Calculated properties

We ran r2SCAN on Ca2MnNi3Ge4 (P-4m2) and found that its logarithmic volume derivative of the magnetic moment is 0.73 and its bulk modulus B is 95.2 GPa.